Calculated properties

crystal & symmetry & case & functional & result \\
\hline
Hg₇Se₂Te₅ & Cm & - & Stillinger-Weber (force field) & G_Hill 15.37 GPa; VRH Young's modulus 41.36 GPa; maximum zone-centre phonon frequency ω_max of the modelled cell 204.0 cm-1; Poisson's ratio (Voigt–Reuss–Hill average) 0.346; longitudinal sound velocity v_l (polycrystalline) 2.828 km s⁻¹; transverse elastic wave velocity in the polycrystal 1.373 km s⁻¹ \\
Hg4ZnSe5 & R3m & (11-20) surface, 4.3 Å film & DFT-PBEsol & valence band maximum below the vacuum level 5.41 eV \\